| Crystal | Space group | Method | Remark | Bulk modulus B [GPa] |
|---|---|---|---|---|
| SrCaMg2Zn2Ge4 | C222 | PET-OMAD-S (machine-learned potential) | - | 54 |
| V8Ni | I4/mmm | MEAM (force field) | - | 170 |
| Ba3Ta4O12 | Im-3m | PBEsol | - | 203 |
| Sr3PtGa3Ge2 | P-62m | r²SCAN | - | 58 |
| Ni7Al3 | C2/m | MACE-MPA-0 (machine-learned potential) | - | 176 |
| V4Cr4Mo | Cm | SevenNet-l3i5 (machine-learned potential) | - | 231 |
| ZrIrAs | P-62m | PBEsol | - | 207 |
| ScPd2In7 | I4/mmm | SevenNet-0 (machine-learned potential) | - | 63 |
| CdHgOSe | Pca21 | PBEsol | - | 61 |
| Ti2Co3Ir3 | R-3m | MACE-MPA-0 (machine-learned potential) | - | 234 |
| Fe3Co3Pt2 | Fmmm | EAM (force field) | - | 178 |
| Pt4NiAl4Co | Amm2 | PBEsol | - | 207 |
| BaSrAg6In | P3m1 | HSE06 | - | 46 |
| LaYPt2 | Amm2 | PBEsol | - | 103 |
| IrCo2 | P-6m2 | PBEsol | not the ground state | 261 |
| Mg2ZnHgSi4As8 | Pm | SevenNet-0 (machine-learned potential) | - | 48 |
| Co3Ni3Cu10 | Cmmm | PET-OMat-S (machine-learned potential) | - | 159 |
| Ta4FeCo | I422 | SevenNet-0 (machine-learned potential) | - | 228 |
| Sr3Ga2O6 | I4/mmm | PBEsol | - | 122 |
| FePt4Zn | P4/mmm | PBEsol | - | 240 |
| InAl2NP2 | Imm2 | PBEsol | - | 100 |
| Ag3Ga2 | R-3 | PBEsol | - | 91 |
| CaLa2Ru | C2/m | PET-MAD-S 1.6 (machine-learned potential) | - | 27 |
| Zr3TiV6Ir2 | R3m | r²SCAN | - | 190 |
| InGa3Al2N6 | Pmm2 | PBEsol | - | 181 |
| HfTa2WSi2 | Fmm2 | r²SCAN | - | 219 |
| Mg5Au4Ge | P4/mmm | PBEsol | - | 84 |
| CaPdNiAl5 | Imm2 | SevenNet-0 (machine-learned potential) | - | 84 |
| Ca2Ir4ZnGa3 | P-4m2 | HSE06 | - | 125 |
| ZrGe3O8 | P2 | r²SCAN | - | 234 |
| Sc6RuP2 | P-62m | MACE-MPA-0 (machine-learned potential) | - | 93 |
| Ba2CuAsO | P21/m | HSE06 | - | 52 |